crystal & symmetry & case & method & remark & result \\
\hline
N substituting for O near the a-SiO$_2$/a-InGaZnO$_4$ interface & - & 1.3 Å from interface 1 in a-InGaZnO$_4$, coordinated by 1 Ga and 2 In & hybrid DFT (HSE06) & one site in one model; a metastable level; the glass itself may hold the carrier; includes a wider rearrangement of the stack; a lower state of another sort isn't counted; not converged with the cell's size; an unsure charge correction; this method missed its lab check & transition level above valence band of amorphous InGaZnO4 (+5/+4) 2.00 eV; transition level below conduction band of amorphous InGaZnO4 (+5/+4) 0.62 eV; transition level above valence band of amorphous SiO2 (+5/+4) 2.38 eV; transition level below conduction band of amorphous SiO2 (+5/+4) 5.10 eV \\
hydroxylated monoclinic HfO$_2$($\bar{1}$11), with 2.3 terminal OH and 2.3 bridging OH per nm² & - & reaction O-H* + GeF4 → O-GeF3* + HF (first ligand exchange), simulation cell of area 1.31 nm² & transition-state theory on HSE06-D3(BJ)//r2SCAN+rVV10 & r2SCAN+rVV10 missed its lab check on barriers; other bonds change too & log10 of the rate constant of crossing the barrier in s⁻¹ (from the adsorbed state, 100 °C) -1.2; log10 of the rate constant of crossing the barrier in s⁻¹ (from the adsorbed state, 200 °C) 1.6; log10 of the rate constant of crossing the barrier in s⁻¹ (from the adsorbed state, 300 °C) 3.4; log10 of the rate constant of crossing the barrier in s⁻¹ (from the adsorbed state, 400 °C) 4.7 \\
GaF3(01-12) at its fivefold site & - & ligand transfer F* + SiCl4 → Cl* + SiFCl3, which hands Cl to a top Ga atom (originally bonded to 5 F; already with 1 Cl in place of as many F), 2.01 nm² cell & r2SCAN+rVV10 & - & zero-point correction to the adsorption energy before reaction 0.02 eV \\
interstitial oxygen near the interface between amorphous HfO$_2$ and the underlying amorphous In$_2$O$_3$ & - & 1.0 Å into the amorphous In2O3 from interface 1, bonded to 1 Hf + 2 In at charge +2, bonded to 2 Hf + 2 In at charge -2, Fermi level at the VBM of amorphous In2O3, against O2 molecules & HISS & one site in one model; not converged with the cell's size; not checked against measurements & formation energy (charge +1) -0.51 eV \\
h-BN & P63/mmc & O on N's site next to Si on B's site, at the measured lattice, charge -1, spin 1/2, about C1 symmetry, nucleus: Si with 2 N at 1.76 to 1.78 Å, part of the defect and with the most spin & PBEsol on HSE06 geometries & this charge is never the stable one & net spin on the atom (in its Voronoi cell) 0.444 electrons \\
ferroelectric Pca2_1 Hf$_{0.5}$Zr$_{0.5}$O$_2$(001) film sandwiched between Ti-terminated TiN(111) electrodes under short-circuit conditions & - & 8 cation planes thick, ordered alloy, rock-salt TiN strained to fit the film, abrupt single-domain model, polarization counted from cubic fluorite, polarized from bottom to top, with one added H atom in the bottom electrode, one per 79 Å², neutral cell, planes counted from the interface that the polarization points away from & r2SCAN+rVV10 & not checked against measurements; the film became distorted at an interface & defect-induced band shift relative to the Fermi level in cation plane 7 -0.01 eV; defect-induced band shift relative to the Fermi level in cation plane 8 0.00 eV \\
amorphous oxide with a metal composition of In:Ga:Zn = 5:1:6 & - & O atom (of a hydroxyl; neighbours In at 2.06 Å (which has 6 O), In at 2.42 Å (5 O); H at 0.983 Å; 0.98 Å from the defect) at interstitial H (charge +1; as a hydroxyl; nearest metals Ga at 2.4 Å, In at 2.6 Å, Zn at 2.9 Å, In at 3.1 Å and In at 3.2 Å) & r2SCAN ΔSCF & a learned potential made the glass; without the cell's charged background, about 0.2 eV higher per unit of positive charge & core-level O 1s binding-energy shift (relative to its element's mean in the defect-free film) 0.91 eV \\
Al$_3$Ni$_2$ & P$\bar{3}$m1 & free-standing [0001] NW (diameter 0.59 nm), 10 atoms/cell, cell formula Al$_6$Ni$_4$ & RPBE on rescaled r2SCAN geometries & - & density of states at the Fermi level (broadened, with the Fermi level inside its gap) 0.209 states/(eV atom) \\